First-principles data

Compound, Space group, System, Method, Remark, Result
orthorhombic Lu2S3, Pnma, -, CAM-B3LYP, -, onset of strong absorption (10 per μm) 5.268 eV; reflectance at 589 nm 17.86 %; refractive index at 589 nm 2.464; refractive index at 193 nm 3.211; extinction coefficient at 193 nm 0.620
tetragonal TiPt2Al, P4/mmm, -, GGA-PBEsol, -, density of states within about 0.2 eV of the Fermi level 0.684 states/eV per atom; mean Fermi velocity 3.657 10⁵ m/s
hexagonal Co4RuNi, P-6m2, -, r²SCAN+rVV10, -, net magnetic moment 1.27 μB per atom
Ag6GeSO8, I41/amd, "+1% biaxial strain in the (001) plane, other dimensions held", r2SCAN meta-GGA, -, calculated band gap 0.00 eV
Ta3Sn, Pm-3n, +3% uniaxial strain along [111], PET-OMat-S (machine-learned potential), -, "energy relative to the unstrained cell 4.566 meV/atom; uniaxial stress, positive in tension 2.908 GPa"
Y2C electride, R-3m, +1.8% shear strain between [0001] and [11-20], GGA-PBEsol, -, density of states within about 0.2 eV of the Fermi level 0.930 states/eV per atom; mean Fermi velocity 2.299 10⁵ m/s; energy relative to the unstrained cell 0.241 meV/atom; shear stress 0.205 GPa
trigonal CdAl2SnO6, P-3m1, +2% biaxial (0001) strain at constant perpendicular cell length, rev-vdW-DF2, -, "energy relative to the unstrained cell 10.13 meV/atom; mean in-plane stress, positive in tension 6.846 GPa"
orthorhombic GeSb, Pmna, cell parameters taken from SnSb, r²SCAN+SOC, doubtful, density of states within about 0.4 eV of the Fermi level 0.515 states/eV per atom
monoclinic Sc4AsSb2Bi, P2/m, -, r2SCAN meta-GGA, -, density of states within about 0.2 eV of the Fermi level 0.142 states/eV per atom
orthorhombic Mo3Pt5, Pbam, -, HSE06 hybrid DFT, -, formation energy -0.23 eV per atom
C8H8N18O8, P-1, +2% biaxial strain in the (001) plane, N12, -, hole mass (harmonic mean over directions) 6.117 m_e
rhombohedral Rb2K2ZnBi2, R-3m, -, r2SCAN meta-GGA, -, bulk modulus 12 GPa
tetragonal Mn5Te4, I4/m, -, r2SCAN meta-GGA, -, density of states within about 0.2 eV of the Fermi level 0.682 states/eV per atom; spin polarisation near the Fermi level 4.04 %; largest spin moment on one atom 3.259 μB
Zn7CuO8, P4/mmm, +2% biaxial strain in the (110) plane, WC, -, density of states within about 0.4 eV of the Fermi level 0.133 states/eV per atom; spin polarisation near the Fermi level -11.80 %; largest spin moment on one atom 0.269 μB
monoclinic TiW2TaC4, C2/m, -, SOGGA, -, density of states within about 0.2 eV of the Fermi level 0.272 states/eV per atom
tetragonal Ag2CoI4, P-42m, "spin spiral, turn angle 120°", GGA-PBEsol, -, largest spin moment on one atom 2.287 μB; energy relative to the parallel start -7.935 meV per Co atom
orthorhombic Na3ClI2, Imm2, -, MACE-MPA-0 (machine-learned potential), doubtful: it relaxed to a cell whose proportions differ from the given one's by over 8%, shear modulus (Hill average) 2.15 GPa; Young's modulus (Hill average) 6.10 GPa; Poisson's ratio (Hill average) 0.420; longitudinal speed of sound in a polycrystal 2.491 km/s; transverse speed of sound in a polycrystal 0.924 km/s; elastic Debye temperature 91.78 K
orthorhombic Cu4CdHgI8, Amm2, -, DFT-LDA, -, calculated band gap 0.78 eV
cubic Zn7Al, Fm-3m, -, r²SCAN+SOC, -, formation energy 0.04 eV per atom
monoclinic Lu2ScAlO6, C2/m, -3% [010] uniaxial strain, MACE-MPA-0 (machine-learned potential), -, "energy relative to the unstrained cell 7.857 meV/atom; uniaxial stress, positive in tension -7.484 GPa"
orthorhombic Ni5B2, Cmmm, spin polarization neglected, RPA@PBEsol, doubtful: it includes the strain energy of another functional's geometry, energy relative to the ferromagnetic start -3.77 meV per Ni atom
tetragonal TaP, I4_1md, -, OFR2, -, volume 15.6 Å³ per atom
Ti3Ru2Pt, P4/mmm, -, r2SCAN meta-GGA, -, volume 14.9 Å³ per atom
trigonal BaSrSc4O8, P-31m, -, GGA-PBEsol, -, volume 16.4 Å³ per atom